Simulation summary

Ba6Zn2Ga [Immm] by r2SCAN → energy of formation -0.16 eV/atom
Sc6Pd2Si [P-62m] by r2SCAN → nearest neighbours (Sc–Pd) 2.72 Å, nearest neighbours (Sc–Si) 2.77 Å
TaFeRhGa [F-43m] by r2SCAN (remark: metallic, and in good metals electrons carry most of the heat) → bulk over shear modulus 2.61, longitudinal sound speed 5.13 km/s, transverse sound speed 2.58 km/s, mean sound speed 2.89 km/s, Debye temperature 357 K, minimum lattice thermal conductivity 0.98 W/(m K)
Pt8Sn [I4/mmm] by r2SCAN → interband ε2 (3 eV) 13, interband ε2 (5 eV) 6.0
TiNi15Sb4 [P4/mmm] by r2SCAN → magnetisation 0.038 T, spin polarisation at Fermi level 14 %
RbTlSiTeSe2 [C2/m] by r2SCAN+rVV10 → field gradient Vzz (Rb) 2.31 ×10²¹ V/m², field gradient's asymmetry (Rb) 0.93, quadrupole coupling size (Rb) 7.45 MHz, highest NQR line (Rb) 4.23 MHz, field gradient Vzz (Tl) 15.3 ×10²¹ V/m², field gradient's asymmetry (Tl) 0.99
Li4Cr3Sn2V3O16 [P1], recoil-free γ-ray resonance absorption by tin-119 by r2SCAN → mean isomer shift against CaSnO3 or SnO2 0.25 mm/s
CuAgSb [F-43m] by r2SCAN → states at the Fermi level 0.33 per eV per atom
LaPt2Al2 [I4/mmm] by r2SCAN → wavelength (dip in reflectance) 430 nm, reflectance (dip in reflectance) 38 %
K3La3TiS8 [R-3m] by r2SCAN+rVV10 shifted to the HSE06 gap → theoretical onset above band gap 0.07 eV, onset of direct absorption at 10 per μm 2.74 eV, direct absorption at 589 nm 0.00 per μm, efficiency of an ideal solar cell 0.5 μm thick by direct absorption 11.6 %
gold(III) phosphate [I-4] by r2SCAN shifted to the HSE06 gap → onset of direct absorption at 1 per μm 3.67 eV, theoretical onset above band gap 0.36 eV, onset of direct absorption at 10 per μm 3.68 eV, direct absorption at 589 nm 0.00 per μm, efficiency of an ideal solar cell 0.5 μm thick by direct absorption 0.6 %
TbPd2Ga [Pnma] by r2SCAN → states at the Fermi level per eV per atom of its element (Tb 5d) 0.68, states at the Fermi level per eV per atom of its element (Pd 4d) 0.20, states at the Fermi level per eV per atom of its element (Ga 4s) 0.066, states at the Fermi level per eV per atom of its element (Ga 4p) 0.64
Cs2Na2ZnAs2 [R-3m] by r2SCAN+rVV10 → distance to the next valence band 0.00 eV
Y2Au2In3 [C2/m] by r2SCAN → resistivity times mean free path along worst axis 27.4 ×10⁻¹⁶ Ω m²
Mn3Sn3Te2O16 [Cm] by r2SCAN+U → elastic constant (C11) 187 GPa, elastic constant (C12) 73.6 GPa, elastic constant (C13) 73.3 GPa, elastic constant (C22) 232 GPa, elastic constant (C23) 75.1 GPa, elastic constant (C33) 177 GPa
LaYRhPd [Amm2] by r2SCAN → states at the Fermi level 0.60 per eV per atom
Ti2Sn(PO4)3 [R-3c] by r2SCAN+U → elastic constant (C11) 207 GPa, elastic constant (C12) 91.7 GPa, elastic constant (C13) 97.0 GPa, elastic constant (C33) 221 GPa, elastic constant (C44) 62.1 GPa, elastic constant (C14) -6.2 GPa
La2MgPd3Sn4 [P-4m2] by r2SCAN → plasma frequency 4.29 eV, rms Fermi velocity 6.39 ×10⁵ m/s, resistivity times mean free path 17.8 ×10⁻¹⁶ Ω m², lowest plasma frequency 3.18 eV, highest plasma frequency 4.75 eV, resistivity times mean free path along best axis 14.6 ×10⁻¹⁶ Ω m²
Sc6GeS5 [C2/m] by r2SCAN → elastic constant (C11) 176 GPa, elastic constant (C12) 51.7 GPa, elastic constant (C13) 68.2 GPa, elastic constant (C22) 177 GPa, elastic constant (C23) 69.2 GPa, elastic constant (C33) 158 GPa
NiIr3 [P4/mmm] by r2SCAN → mean Bader basin volume (Ni) 9.6 Å³, mean Bader basin volume (Ir) 14.5 Å³
RbCu2F4 [C2/c] by r2SCAN+U → volume 15.1 Å³/atom
FeW2Cl10 [C2/c] by r2SCAN+U+rVV10 → net moment 0.00 μB/atom
Rb3MgH5 [I4/mcm] by r2SCAN → shear modulus 10.2 GPa, Young's modulus 24.7 GPa, Poisson ratio 0.21, density 2.48 g/cm³, hydrostatic bulk modulus 14.0 GPa, universal anisotropy index 0.16
Sr2Cu(SeO3)2Cl2 [P21/c] by r2SCAN → energy of formation -1.77 eV/atom